Compound; Symmetry; Method; Energy of formation [eV per atom]; experiment
Cs3AgZnGaSb3; P-6; HSE06+D3; -0.4; -
orthorhombic CsCdP; Cmce, no. 64; r2SCAN+rVV10; -0.4; -
monoclinic Ge5P12Se5; Pm, no. 6; vdW-DF-cx; -0.1; -
GaVO4; Cmcm; r²SCAN; -2.3; -
triclinic Mg2Zr5O12; P1, no. 1; r²SCAN; -3.6; -
trigonal NaLi2Ca3Mg3SbAs2Te3; P3m1, no. 156; r²SCAN; -1.2; -
tetragonal SnGe2O6; P42/mnm, no. 136; r²SCAN; -1.8; -
cubic BaBi3; Pm-3m, no. 221; r2SCAN+rVV10; -0.6; -
monoclinic Zn5(NH3)2(NO3)2(OH)8; C2/m, no. 12; r2SCAN+rVV10; -1.0; -
tetragonal ScTi4C4O; I4/m, no. 87; r²SCAN; -1.4; -
TiGe7O16; Fmmm; r²SCAN; -2.0; -
cubic In3PS4; I-43m, no. 217; r²SCAN; -0.3; -
ScTi4N5; I4/m; r²SCAN; -2.0; -
monoclinic Ge3Si4H2Se3Cl6; P21/c, no. 14; r2SCAN+rVV10; -0.7; -
Sb8Se3; R-3m; r2SCAN+D4; -0.1; -
monoclinic Zr2Tc2C3; C2/m, no. 12; PBEsol; -0.6; -
LaSb3Te7Se2; R3m; r²SCAN; -0.5; -
AgZn2AlSe4; I-42m; HSE06; -0.8; -
1T-PtS2; P-3m1; r2SCAN+rVV10; -0.5; formation enthalpy = -110.1 kJ/mol (298 K)
ZrIBr; R-3m; r2SCAN+rVV10; -1.2; -
trigonal LaMgZnNbN4; P31, no. 144; r²SCAN; -1.1; -
Re3Ru4Pt; P-6m2; r²SCAN; -0.1; -
trigonal ordered In0.125Ga0.875N; P3m1, no. 156; HSE06; -0.4; -
trigonal SrIn2AsP; P-3m1, no. 164; r2SCAN+rVV10; -0.8; -
Pb2BiCu3O7; Pmmm; r²SCAN; -0.9; -
trigonal InTaWAsSe2; P3m1, no. 156; r2SCAN+rVV10; -0.5; -
tetragonal Cr3Si4; I4/mmm, no. 139; r²SCAN; -0.2; -
antiperovskite Nd3InN; Pm-3m; r²SCAN; -1.0; -
trigonal MgPb2; P-3m1, no. 164; r²SCAN; 0.0; -
monoclinic Ag6Mg3Ge4O12; C2/m, no. 12; r²SCAN; -1.6; -
Ag2ZrV5Te8; P-1; r²SCAN; -0.6; -
tetragonal BeAl2SiO6; I41/amd, no. 141; r²SCAN; -3.1; -